crystal, system, method, remark, result
TiN(111) with a complete O layer at the next N layer's sites and H on 1/3 of the O, "reaction O-H* + SiH3(NiPr2) → O-SiH3* + HNiPr2 (first ligand exchange), 0.93 nm² cell", r2SCAN+rVV10, this method missed its lab check on barriers, "activation energy from the adsorbed state 0.37 eV; relative energy of the transition state (zero = separated reactants) -0.59 eV; activation energy of the reverse reaction starting from an intermediate 0.68 eV; energetic span of the reaction path, desorption included (largest rise from any state to a later one) 0.59 eV"
"bare Si(100) surface, p(2×2) buckled-dimer reconstruction", "reaction AlCl3 → AlCl2* + Cl* (dissociative adsorption), 1.18 nm² cell", HSE06-D3(BJ)//r2SCAN+rVV10, r2SCAN+rVV10 missed its lab check on barriers; a lower path may exist; the saddle may be that of another motion, "activation energy from the adsorbed state 0.51 eV; transition state energy E_TS referenced to the non-interacting reactants -1.87 eV; E_a,rev 0.27 eV"
hydroxylated rutile SnO2(110) at terminal and bridging OH coverages of 4.7 and 4.7 per nm², "reaction O-H* + Sn(hmds)2 → O-Sn(hmds)* + SiMe3(NHSiMe3) (first ligand exchange; hmds = bis(trimethylsilyl)amido), 1.29 nm² cell", HSE06-D3(BJ)//r2SCAN+rVV10, r2SCAN+rVV10 missed its lab check on barriers; crowded by its periodic images; other bonds change too; sensitive to the slab's thickness, activation energy from the adsorbed state 0.45 eV; relative energy of the transition state (zero = separated reactants) -0.89 eV; barrier for the back reaction of the adsorbed products 1.09 eV
α-quartz SiO2(10-10) with 7.6 vicinal silanols per nm², "etch step (*O)SiF3 + HCl(g) → *OH + SiClF3(g) (HCl breaking the last Si-O back bond; once the site has reacted with 2 HF), 1.31 nm² cell", r2SCAN+rVV10, this method missed its lab check on barriers; a higher saddle may lie on the way, activation energy from the adsorbed state 1.42 eV; transition state energy E_TS referenced to the free reactants 0.97 eV; transition-state energy relative to the adsorbed products 0.96 eV
uncovered Pt(111) surface, "reaction WF6 → WF5* + F* (dissociative adsorption), 1.07 nm² cell", RPBE//r2SCAN+rVV10, r2SCAN+rVV10 missed its lab check on barriers; a higher saddle may lie on the way; its electronic state is in doubt, "activation energy from the adsorbed state 1.81 eV; relative energy of the transition state (zero = separated reactants) 2.11 eV; E_a,rev 0.25 eV; overall kinetic barrier (largest cumulative energy climb between any state and a later one) 2.11 eV"
(0001) surface of β-Si3N4 terminated by NH2 (6.0 nm⁻²) and NH (6.0 nm⁻²), "etch step (*N)2(*NH)SiH + HF(g) → (*N)2(*NH)SiF + H2(g) (HF replacing H), 1.50 nm² cell", HSE06-D3(BJ)//r2SCAN+rVV10 with a ωB97M-V cluster correction, r2SCAN+rVV10 missed its lab check on barriers, activation energy from the adsorbed state 1.91 eV
borophosphosilicate glass with three B and two P to 14 Si (modelled as Si28B6P4O75), "reaction B-O + HBr → B-Br + H-O of one molecule with one B-O bond, at the bond with the lowest transition state found", PBE0-D3(BJ) on r2SCAN+rVV10 geometries, "barely checked against measurements; the glass is a bond-switching model; probably about 0.2 eV too low, to judge by coupled cluster on molecules; the attacked bond doesn't fully break", reaction barrier measured from the molecule's most stable state beside the bond 1.10 eV
amorphous Ta2O5 with an areal OH density of 4.7 groups/nm², "reaction O-H* + O-TiCl3* → (O)2TiCl2* + HCl (later ligand exchange; following O-H* + TiCl4 → O-TiCl3* + HCl; the grafted Ti is bonded to two O and one OH of the surface), 1.27 nm² cell", HSE06-D3(BJ)//r2SCAN+rVV10, r2SCAN+rVV10 missed its lab check on barriers; may be largely strain; one patch of a glass that a learned potential made, activation energy barrier (E_a) 0.76 eV; barrier for the back reaction of the adsorbed products 0.43 eV
clean (001) surface of germanium with 2×1 periodicity, "reaction In (adatom) + Ge (top layer) → In (top layer) + Ge (adatom) (an adatom's exchange into the top layer), 2.56 nm² cell", rev-vdW-DF2//r2SCAN+rVV10, "not checked against measurements; may be too high, as neighbouring dimers tilt alike at a saddle", "activation energy barrier (E_a) 1.05 eV; E_a,rev 0.60 eV"
fivefold site on the (100) surface of ScF3, "ligand transfer F* + BCl3 → Cl* + BFCl2, which hands Cl to a top Sc atom (originally bonded to 5 F; already with 1 Cl in place of as many F), 1.62 nm² cell", RPBE//r2SCAN+rVV10, r2SCAN+rVV10 missed its lab check on barriers; a higher saddle may lie on the way; a lower path may exist; other bonds change too; the barrier may be largely the molecule's release from another site; the saddle covers only part of the step; the saddle may be that of another motion, "activation energy from the adsorbed state 0.62 eV; apparent activation barrier relative to the separated reactants 0.49 eV; activation energy of the reverse reaction, measured from an intermediate 0.46 eV"
Ge(110) with a single hydrogen atom chemisorbed on each first-layer germanium atom, "etch step (*Ge)(*GeH)2Ge(CH3) + H2O(g) → (*Ge)(*GeH)Ge(CH3)(OH) + *GeH2 (H2O breaking the Ge-Ge chain bond), 1.36 nm² cell", HSE06-D3(BJ)//r2SCAN+rVV10, r2SCAN+rVV10 missed its lab check on barriers; a higher saddle may lie on the way; the saddle covers only part of the step, "activation energy from the adsorbed state 2.50 eV; transition state energy E_TS referenced to the free reactants 2.32 eV; E_a,rev 0.78 eV"
hydroxylated α-Al2O3(0001) surface bearing 15.3 bridging OH per nm², "reaction O-H* + Ge(OMe)4 → O-Ge(OMe)3* + MeOH (first ligand exchange), 1.37 nm² cell", r2SCAN+rVV10, this method missed its lab check on barriers; a higher saddle may lie on the way; no saddle was found, "E_a from the initial state of the path 0.00 eV; overall barrier for reaction and desorption, taken as the largest uphill energy difference from any earlier to any later state 0.75 eV"
otherwise clean InAs(110) surface, "reaction AsH2C(CH3)3(g) + Cl* → AsHC(CH3)3* + HCl(g) (exchange with a surface group; the molecule's H atom bonds to the surface group's Cl atom, and the rest of the molecule stays on the surface) at a surface In atom, a neighbouring As bears H, 1.57 nm² cell", ωB97M-V//r2SCAN+rVV10, not checked against measurements; a lower path may exist; no saddle was found; the barrier may be largely the molecule's release from another site, activation energy from the adsorbed state 1.89 eV
amorphous Al3O3N, "reaction Al-N + NH3 → Al-NH2 + H-N of one molecule with one Al-N bond, at one 1.91 Å bond picked as typical, with the attacked Al bonded to 1 O and 3 N, and the leaving N to 4 Al at angles of 87°, 113° and 114° to the bond", PBE0-D3(BJ) on r2SCAN+rVV10 geometries, "barely checked against measurements; a learned potential made the glass; other bonds change too; probably about 0.2 eV too low, to judge by coupled cluster on molecules; the search is unsure in glasses with a metal; includes the molecule's move from another atom, where it may react more easily; the attacked bond doesn't fully break", reaction barrier measured from the molecule's most stable state beside the bond 1.50 eV
"4H-SiC(0001), with one F on each top Si atom", "etch step (*C)3SiF + F(g) → (*C)2SiF2 + *C• (F• breaking the Si-C back bond, from the Si side), 0.98 nm² cell", r2SCAN+rVV10, this method missed its lab check on barriers; on the hexagonally stacked one of this polytype's two terraces; semilocal DFT tends to lower or remove radicals' barriers, activation energy from the adsorbed state 0.39 eV; apparent activation barrier relative to the separated reactants 0.31 eV; reverse reaction barrier 1.87 eV
β-ZrF4(100) with one added ZrF4 unit, "ligand transfer F* + NbCl5 → Cl* + NbFCl4, which hands Cl to the added Zr atom (originally bonded to 6 F), 1.54 nm² cell", RPBE//r2SCAN+rVV10, r2SCAN+rVV10 missed its lab check on barriers; a higher saddle may lie on the way; a lower path may exist, "activation energy from the adsorbed state -0.75 eV; apparent activation barrier relative to the separated reactants 0.37 eV; E_TS − E_products(ads) 0.08 eV; effective barrier including desorption, defined as the largest rise from any state to a later state 1.12 eV"